When the (11-20) face of trigonal Cd1 Mg1 O3 Zn1 in P3m1 (8.4 Å thick layer) is calculated with vdW-DF-C09, the E_vac − E_CBM is 4.20 eV.

When P substituting for S in a sheet of SnS2 (1 in 24) is calculated with PBEsol (remark: doubtful), the E_vac − E_CBM is 6.08 eV.